{"compound": "PdHfO4", "space_group": "Pca21, No. 29", "method": "r2SCAN", "volume [Å³/atom]": 11.3}
{"compound": "Ni3Pd4Ag", "space_group": "P4/mmm, No. 123", "method": "r2SCAN", "remark": "the magnetic order is undecided", "largest atomic moment [μB]": 1.01, "magnetisation [T]": 0.41, "size of the spin polarisation at Fermi level [%]": 73, "lead of parallel spins over the best other order [meV per magnetic atom]": 1}
{"compound": "TaO2(NO3)", "space_group": "C2/c", "method": "r2SCAN+rVV10", "magnetic moment [μB/atom]": 0.00}
{"compound": "Mn", "space_group": "I-43m", "experiment": "ordered moment = 1.9 μB (α, for Mn, site I, low temperature)", "method": "r2SCAN", "largest atomic moment [μB]": 3.93, "magnetisation [T]": 0.30, "size of the spin polarisation at Fermi level [%]": 14}